intermetallic Mg₂AuSn (110) surface (P4/mmm, tetragonal), 13.8 Å slab / r²SCAN / γ_surf 0.71 J/m²
Pb4 Se2 Sn1 Te3 (010) surface (Cm, monoclinic), 4.4 Å slab / r2SCAN+rVV10 (remark: doubtful: it includes the strain energy of another functional's geometry) / γ_surf 0.32 J/m²
CoAg3Cu2 (C2/m), (110) surface, 10.3 Å film / r²SCAN / γ_surf 1.32 J/m²
Br2 Li5 N1 (010) surface (Immm, orthorhombic), 14.9 Å slab / HISS (remark: doubtful: it includes the strain energy of another functional's geometry) / γ_surf 0.40 J/m²
Ti₆O (titanium oxide) (Cmmm, orthorhombic), (010) surface, 4.1 Å slab / PBEsol / γ_surf 2.62 J/m²
MgRh₂Si (magnesium rhodium silicide) (Cmcm, orthorhombic), (001) surface, 17.5 Å slab / r2SCAN+rVV10 (remark: doubtful: it includes the strain energy of another functional's geometry) / γ_surf 2.28 J/m²
intermetallic CoPt₄Ni₄ (100) surface (I4/mmm, tetragonal), 11.9 Å slab / EAM (force field) / γ_surf 2.77 J/m²
rubidium tin trichloride (RbSnCl₃) (Amm2, orthorhombic), (010) surface, 15.2 Å slab / HISS (remark: doubtful: it includes the strain energy of another functional's geometry) / γ_surf -0.11 J/m²
AlB2-type gadolinium diboride (11-20) surface, 4.9 Å slab / PET-OMat-S (machine-learned potential) / γ_surf 1.55 J/m²
Y3C (R-3m), (11-20) surface, 5.3 Å film / r2SCAN+SOC / γ_surf 1.27 J/m²
SnNb2O6 (C2/c), (001) surface, 5.6 Å film / PBEsol (remark: doubtful: the cells may differ in a second way, such as a distortion that only some of them made, so their differences needn't come from the stated change) / γ_surf 0.44 J/m²
V8Mo (I4/mmm), (100) surface, 8.9 Å film / LDA (remark: doubtful: it includes the strain energy of another functional's geometry) / γ_surf 2.97 J/m²